First-principles data

formula, space group, case, method, remark, result
monoclinic zirconia, -, "indium dopant on a zirconium site (InZr), charge 0, spin 1/2, about C1 symmetry, nucleus: Zr with 7 O at 2.09 to 2.20 Å, 2.09 Å from the atom with the most spin", HSE06, "a lower, rearranged state exists", quadrupole interaction constant eQV_zz/h for zirconium-91 -35.3 MHz; electric field gradient asymmetry parameter 0.47; atomic spin population (Voronoi partitioning) -0.019 electrons; integrated s spin density inside the atomic PAW sphere -0.003 electrons; PAW-sphere p spin population of the atom -0.001 electrons; integrated d spin density inside the atomic PAW sphere -0.015 electrons
HZO (HfZrO4), "Pc, no. 7", "strontium–silicon defect pair (SrHf–SiHf), polar orthorhombic phase, Hf and Zr in alternate (001) planes, charge -1, spin 1/2, about C1 symmetry, nucleus: Zr with 7 O at 2.05 to 2.27 Å, 2.27 Å from the atom with the most spin", DD-PBE0 on HSE06 geometries, this charge is never the stable one, quadrupole interaction constant eQV_zz/h for zirconium-91 -44.4 MHz; atomic spin population (Voronoi partitioning) -0.011 electrons